Compound; Symmetry; System; Functional; Remark; Result; expt.
F adsorbed on free-standing single-layer h-BN; -; -; r²SCAN+rVV10; such values missed their lab check; "transition level above valence band (0/-1) 1.09 eV; transition level relative to the vacuum level (0/-1) -4.95 eV"; -
excess Cu atom in a SiC:H dielectric with 42% H; -; energetically preferred site of each cell, arithmetic mean over cells; r²SCAN+rVV10 on r²SCAN geometries; "not checked against measurements; the glass is a bond-switching model"; "transition level above valence band (+1/0) 0.96 eV; transition level above valence band (0/-1) 1.46 eV"; -
double vacancy of adjoining W and Se sites in an unsupported 2H-phase WSe₂ monolayer; -; -; r²SCAN+rVV10 + SOC; such values missed their lab check; "transition level above valence band (+1/0) -0.32 eV; transition level below conduction band (+1/0) 1.73 eV; transition level relative to the vacuum level (+1/0) -5.41 eV; transition level above valence band (0/-1) 0.68 eV; transition level below conduction band (0/-1) 0.73 eV; transition level relative to the vacuum level (0/-1) -4.41 eV"; -
Zn_i in amorphous ZrO₂; -; energetically preferred site of each cell, arithmetic mean over cells; HSE06 on r²SCAN geometries; "not checked against measurements; a learned potential made the glass; charge or spin leaves the guest in some cells; a charge between them is left out, as it didn't stay on the guest"; transition level above valence band (+2/0) 4.19 eV; -
α-trisilicon tetranitride; -; Ta substituting for Si (Ta_Si), 6c site, 4-fold coordinated by nitrogen, average site–N distance 1.74 Å; DD-RSH-CAM; "spin-orbit coupling matters here, and is left out; less sure for a partly filled d or f shell; a charge may not be stable; an unsure finite-size correction; the carriers may be the host's own; this method missed its lab check"; "transition level above valence band (-4/-5) 7.17 eV; transition level below conduction band (-4/-5) 0.08 eV"; -
alpha-aluminum(III) oxide; R-3c; Ir substituting for Al (Ir_Al), energetically preferred configuration in each charge state; HSE; not checked against measurements; "transition level above valence band (+1/0) 2.38 eV; pressure coefficient of the transition level's height above the valence band (+1/0) 1 meV/GPa; pressure coefficient of the transition level's depth below the conduction band (+1/0) 51 meV/GPa"; -
interstitial O in amorphous In-Ga-Zn oxide (In:Ga:Zn = 2:3:1); -; at a site where it rests at charge 0 as a peroxide ion, with O bonded to Ga at 1.93 Å, Ga at 1.96 Å, and O bonded to Ga at 2.00 Å, Ga at 2.07 Å; r²SCAN; "a learned potential made the glass; not checked against measurements, and a related check on crystals missed; one site in one model; includes a lasting rearrangement of the glass"; transition level above valence band (0/-2) 0.90 eV; -
4H-carborundum; -; Na substituting for Si (Na_Si), lattice site of multiplicity 2 and Wyckoff letter a, bonded to 4 C, bond lengths averaging 1.88 Å; DD-RSH-CAM; -; "transition level above valence band (-2/-3) 2.35 eV; transition level below conduction band (-2/-3) 0.99 eV"; -
gallium mononitride; -; S substituting for N (S_N); HSE06 + a hydrogenic model with r²SCAN's band mass; "the host's gap may be too narrow; this method missed its lab check"; "transition level above valence band (+1/0) 3.19 eV; transition level below conduction band (+1/0) 0.03 eV"; GaN (P63mc): defect level below the conduction band = 0.048 eV (for S, donor, S-implanted and annealed, uncertainty 10 meV, temperature-dependent Hall), defect level below the conduction band = 48 meV (for S, donor, ion-implanted)
titanium ad-atom on a free-standing GaSe sheet one layer thick; -; -; HSE; "the same atoms are lower as another defect; such values missed their lab check"; "transition level above valence band (+1/0) 1.30 eV; transition level below conduction band (+1/0) 1.55 eV; transition level relative to the vacuum level (+1/0) -5.01 eV; transition level above valence band (0/-1) 2.28 eV; transition level below conduction band (0/-1) 0.57 eV; transition level relative to the vacuum level (0/-1) -4.03 eV"; -
amorphous indium gallium zinc oxide (In:Ga:Zn = 3:1:1 in atomic ratio) with interstitial oxygen; -; site that forms a peroxide in charge state 0, with one O bonded to Ga at 2.08 Å and In at 2.11 Å and the other to In at 2.18, 2.24 and 2.43 Å; r²SCAN; "a learned potential made the glass; not checked against measurements, and a related check on crystals missed; one site in one model"; transition level above valence band (0/-2) 0.49 eV; -
monoclinic hafnium(IV) oxide; P2₁/c; Cu substituting for Hf (Cu_Hf); G0W0@r²SCAN + r²SCAN relaxation energies; "less sure for a partly filled d or f shell; a charge may not be stable; the carriers may be the host's own; the host's gap may be too narrow; not converged with the cell's size; not checked against measurements"; transition level above valence band (+3/+2) 0.06 eV; -
InGaZnO4; P2/m; Li on Zn's site next to a vacancy of O, with its cations ordered, on the O site with 3 In + 1 Zn neighbours at a mean 2.12 Å, net spin 0 μB at charge +1 and 1 μB at charge 0, in a metastable form at charge +1; r²SCAN; "one charge is never the lowest (negative U); one charge would lose its carrier to a band; this method missed its lab check"; "transition level above valence band (+1/0) 1.82 eV; transition level below conduction band (+1/0) -0.02 eV"; -
an adatom of Ti on free-standing monolayer MoS2 (2H) under 4% biaxial tension; -; -; HSE; such values missed their lab check; "transition level above valence band (+1/0) 0.74 eV; transition level below conduction band (+1/0) 0.55 eV; transition level relative to the vacuum level (+1/0) -5.42 eV"; -
sinoite (disilicon dinitride oxide); -; Cr substituting for Si (Cr_Si), energetically preferred configuration in each charge state; DD-r²SCAN; not checked against measurements; "transition level above valence band (0/-1) 3.81 eV; pressure coefficient of the transition level's height above the valence band (0/-1) 36 meV/GPa; pressure coefficient of the transition level's depth below the conduction band (0/-1) 27 meV/GPa"; -
Te-site P in free-standing 2H-WTe₂ single layer; -; -; rev-vdW-DF2; such values missed their lab check; "transition level above valence band (+1/0) -0.21 eV; transition level below conduction band (+1/0) 1.31 eV; transition level relative to the vacuum level (+1/0) -5.11 eV; transition level above valence band (0/-1) 0.36 eV; transition level below conduction band (0/-1) 0.73 eV; transition level relative to the vacuum level (0/-1) -4.53 eV"; -
rhombohedral yttrium oxide fluoride; -; Zn substituting for Y (Zn_Y); r²SCAN with HSE06 band edges; "the host's gap may be too narrow; the carriers probably lie mostly on the host's atoms; this method missed its lab check"; "transition level above valence band (+1/-1) 1.39 eV; transition level below conduction band (+1/-1) 5.25 eV"; -
YAG (yttrium aluminium garnet); -; As substituting for O (As_O); G0W0@r²SCAN + r²SCAN relaxation energies; "an unsure finite-size correction; a charge may not be stable; the host's gap may be too narrow; not converged with the cell's size; not checked against measurements"; "transition level above valence band (+5/+4) 2.62 eV; transition level above valence band (+4/+3) 2.67 eV"; -
monoclinic Al₇GaN₈; Cm; Co substituting for Al (Co_Al), ordered-alloy cell, site 2a, N coordination number 4, mean interatomic distance to these N atoms 1.90 Å; DD-RSH-CAM; "less sure for a partly filled d or f shell; this method missed its lab check"; "transition level above valence band (+1/0) 0.47 eV; transition level below conduction band (+1/0) 5.51 eV; transition level above valence band (0/-1) 2.39 eV; transition level below conduction band (0/-1) 3.59 eV"; -
one N atom replacing one O atom in amorphous In-Ga-Zn oxide (In:Ga:Zn atomic ratio 1:4:1); -; at an O site with original bond lengths of 1.81 and 1.91 Å (Ga–O) and 2.12 Å (In–O); r²SCAN; "a learned potential made the glass; not checked against measurements, and a related check on crystals missed; one site in one model"; transition level above valence band (+1/-1) 0.71 eV; -
free-standing 1T-SnS₂ monolayer with B at the S site; -; -; dielectric-dependent range-separated hybrid r²SCAN; "the same atoms are lower as another defect; one charge is never the lowest in HSE06 (negative U); such values missed their lab check"; "transition level above valence band (+1/0) 2.65 eV; transition level below conduction band (+1/0) 0.93 eV; transition level relative to the vacuum level (+1/0) -5.37 eV; transition level above valence band (0/-1) 1.50 eV; transition level below conduction band (0/-1) 2.08 eV; transition level relative to the vacuum level (0/-1) -6.52 eV"; -
triclinic hafnium zirconate; P-1; Si substituting for Hf (Si_Hf), atomically ordered alloy; G0W0@r²SCAN + r²SCAN relaxation energies; "the carriers may be the host's own; a charge may not be stable; the host's gap may be too narrow; the carriers probably lie mostly on the host's atoms; not converged with the cell's size; not checked against measurements"; transition level above valence band (+4/+3) 0.76 eV; -
zincblende GeSi; -; Mn interstitial (Mnᵢ); DD-RSH-CAM; "a lower state may be missing; a less sure level; may be too deep; less sure for a partly filled d or f shell; this method missed its lab check"; "transition level above valence band (+1/0) 0.98 eV; transition level below conduction band (+1/0) 0.03 eV"; -
amorphous indium gallium oxide (1:5 In:Ga) with one O replaced by N; -; O site originally coordinated by three Ga atoms at 1.84, 1.84 and 1.92 Å; r²SCAN; "a learned potential made the glass; not checked against measurements, and a related check on crystals missed; one site in one model; includes a lasting rearrangement of the glass"; transition level above valence band (+1/-1) 1.23 eV; -
α-germanium(II) telluride; -; Zn interstitial (Znᵢ); DD-RSH-CAM; "a lower state may be missing; spin-orbit coupling matters here, and is left out; this method missed its lab check"; "transition level above valence band (+2/0) 0.34 eV; transition level below conduction band (+2/0) 0.21 eV"; -
Pb2ZrTiO6; R3m; interstitial Cu; HSE; "a lower state may be missing; less sure for a partly filled d or f shell; the host's gap is unsure; this method missed its lab check"; "transition level above valence band (+3/+2) 0.55 eV; transition level below conduction band (+3/+2) 3.38 eV; transition level above valence band (+2/+1) 1.94 eV; transition level below conduction band (+2/+1) 1.99 eV"; -
3R-indium(II) selenide; -; C substituting for Se (C_Se), lattice site of multiplicity 3 and Wyckoff letter a, bonded to 3 In, bond lengths averaging 2.65 Å; HSE; -; "transition level above valence band (0/-1) 0.25 eV; transition level below conduction band (0/-1) 0.90 eV"; -
Al_i in amorphous Zn₂SiO₄; -; energetically preferred site of each cell, arithmetic mean over cells; DD-PBE0 on r²SCAN geometries; "not checked against measurements; a learned potential made the glass; a charge between them is left out, as it didn't stay on the guest"; transition level above valence band (+3/+1) 4.09 eV; -
Nb on W's site beside N on S's site in free-standing monolayer 2H-WS2; -; -; HSE; such values missed their lab check; "transition level above valence band (0/-1) 0.96 eV; transition level below conduction band (0/-1) 1.40 eV; transition level relative to the vacuum level (0/-1) -5.15 eV; transition level above valence band (-1/-2) 2.11 eV; transition level below conduction band (-1/-2) 0.25 eV; transition level relative to the vacuum level (-1/-2) -4.00 eV"; -
Cl replacing one S atom in an isolated Janus MoSSe monolayer of 2H type; -; -; dielectric-dependent range-separated hybrid r²SCAN; such values missed their lab check; "transition level above valence band (+1/0) 1.64 eV; transition level below conduction band (+1/0) 0.96 eV; transition level relative to the vacuum level (+1/0) -4.70 eV; transition level above valence band (0/-1) 2.42 eV; transition level below conduction band (0/-1) 0.17 eV; transition level relative to the vacuum level (0/-1) -3.92 eV"; -
2H-MoSe2; P63/mmc; Sn on Mo's site; G0W0@r²SCAN + r²SCAN+rVV10 relaxation energies; "not converged with the cell's size; not checked against measurements"; transition level above valence band (-1/-2) 0.95 eV; -
α-tin(II) oxide; P4/nmm; B interstitial (Bᵢ); r²SCAN+rVV10 with HSE06 band edges + a hydrogenic model with r²SCAN's band mass; "an unsure finite-size correction; a lower state may be missing; this method missed its lab check"; "transition level above valence band (+1/0) 0.26 eV; transition level below conduction band (+1/0) 0.01 eV"; -